formula; symmetry; system; theory; substitution energy [eV]
Li2In2STe3; C2, No. 5; I substituting for Te (I_Te) (site 1 of 2), 1 in 12; PBEsol; 0.3